MACE-MPA-0 (machine-learned potential) predicts that orthorhombic TaV2CN2 (Amm2) (remark: without LO-TO splitting) has a highest phonon wavenumber at q = 0 (without LO–TO splitting) of 587 cm^-1.